monoclinic BaCuBiTe3 (P21/m, #11), (010)-oriented surface, 8.8-Å-thick slab
functional: DFT-PBEsol
γ_surf: 0.35 J/m²

orthorhombic YRhGe (Pnma, #62), neutral hydrogen interstitial, 24-atom supercell, elemental reference states
functional: DFT (LDA)
remark: doubtful: it includes the strain energy of another functional's geometry
defect formation enthalpy ΔHf: -0.50 eV